{"formula": "orthorhombic perovskite BiInO₃", "sg": "Pna2₁", "xc": "DFT-r2SCAN", "largest principal value of the r2SCAN BTE lattice thermal conductivity tensor at 300 K [W m⁻¹ K⁻¹]": 3.35}
{"formula": "Sb₂Te₂S", "sg": "R3̄m", "case": "temperature: 600, bands: hse06, doping: 19", "xc": "Boltzmann transport in two models of scattering (r²SCAN's bands fitted to HSE06's, with spin-orbit coupling)", "two-signed thermopower at 600 K [μV K⁻¹]": -4}